Simulation summary

Q: What does DFT-r2SCAN give for half-Heusler NiZnSb?
A: The wavelength at the reflectance minimum is 700 nm and the dip reflectivity R_dip is 33 %.